DFT results

crystal  symmetry  system  functional  remark  specific surface energy [J m⁻²]
MoPt₂Ge₃  Pmc2₁  (110)-oriented surface, 10.1 Å slab  r2SCAN  -  1.6
BaAuO₂  P6₃/mmc  (112̄0)-oriented surface, 10.5 Å slab  PBEsol  -  0.4
purple gold (AuAl₂)  -  (311)-oriented surface, 9.1 Å slab  r²SCAN+SOC  -  1.7
YTaN₂  Pnma  (010)-oriented surface, 8.0 Å slab  PET-MAD-S 1.6 (machine-learned potential)  -  2.2
TiTaWAl  F4̄3m  (110)-oriented surface, 9.0 Å slab  rMS-RPBEl  doubtful: it includes the strain energy of another functional's geometry  2.3
Cs₂NaFeH₆  P3̄m1  (112̄0)-oriented surface, 12.3 Å slab  PBEsol  -  0.2
CuGa2AsSe2  Cmc21  (010) surface, 6.8 Å film  r²SCAN+SOC  doubtful: it includes the strain energy of another functional's geometry  0.3
RhAsP  P2₁  (001)-oriented surface, 13.7 Å slab  PET-OMat-S+D3(BJ) (machine-learned potential)  -  1.5
CaLa₂P  R3̄m  (112̄0)-oriented surface, 8.0 Å slab  PBEsol  -  0.8
HgZnS₂  Pna2₁  (010)-oriented surface, 15.9 Å slab  r2SCAN  -  0.3
TaNb2Mo3  Amm2  (010) surface, 9.6 Å film  PET-MAD-S 1.6 (machine-learned potential)  -  3.0
Cs₂LiFeCl₆  Fm3̄m  (110)-oriented surface, 10.6 Å slab  PBEsol  not the ground state  0.2